Formula; Case; Functional; Remark; Result
ML NbOI2 (NbOI2 structure); with -1% biaxial strain applied, after relaxing an initially polar structure; DFT (LDA); "not checked against measurements; it has no polar well"; "lattice constant along the metal-oxygen chain axis 3.795 Å; lattice constant along the halogen-bridged axis 7.328 Å; thickness between its outer atomic planes 4.55 Å; metal dimerization (long minus short metal-metal distance across the halogen bridges) 1.213 Å; 2D stress along the metal-oxygen chain axis (positive if tensile) -2.75 N/m; 2D stress along the halogen-bridged axis (positive if tensile) -0.74 N/m"
monolayer of NbOCl2 isostructural with NbOI2; +4% strain on the halogen-bridged axis, other lattice vector held, relaxed from a polar initial guess; DFT (LDA); not checked against measurements; "lattice constant along the metal-oxygen chain axis 3.821 Å; lattice constant along the halogen-bridged axis 6.854 Å; thickness between its outer atomic planes 3.80 Å; metal dimerization (long minus short metal-metal distance across the halogen bridges) 0.884 Å; in-plane 2D polarization 66 pC/m; effective charge of a metal atom over its polar displacement 10.7 e"